C$_{11}$H$_{15}$N$_3$O$_6$ [P$\bar{1}$]
functional: r2SCAN+rVV10
minimum hydrogen–oxygen bond distance d$_{min}$: 0.97 angstrom
minimum carbon–hydrogen bond distance d$_{min}$: 1.08 angstrom
minimum carbon–oxygen bond distance d$_{min}$: 1.21 angstrom
minimum oxygen–nitrogen bond distance d$_{min}$: 1.23 angstrom
minimum carbon–nitrogen bond distance d$_{min}$: 1.32 angstrom
NN C–C separation: 1.37 angstrom

ternary skutterudite Ge$_3$Ir$_2$Se$_3$
functional: r2SCAN
CBM effective mass: 0.44 mₑ